- TlAuCl2 (space group I4/mcm): r²SCAN+rVV10 D_calc 7.31 g/cc, energy of cohesion 2.96 eV atom⁻¹
- WRuSn (space group F-43m): r²SCAN+rVV10 D_calc 12.00 g/cc, energy of cohesion 6.04 eV atom⁻¹, electronic density of states at the Fermi level N(E_F) 0.011 per eV per atom